Simulation summary

- Mo(CO)2 adsorbed on CO-precovered Mo(110) with 8.9 CO per nm², supercell area of 1.12 nm²: r2SCAN+rVV10//rev-vdW-DF2 (remark: the same calculation in rev-vdW-DF2 missed its lab check on clean surfaces; an adsorbed state may be short-lived) ΔE<sub>form</sub> (ref. Mo(s), CH<sub>4</sub>(g), H<sub>2</sub>O(g), H<sub>2</sub>(g)) 3.37 eV, coverage-induced change in adsorption energy from the clean surface (positive if weaker) 1.09 eV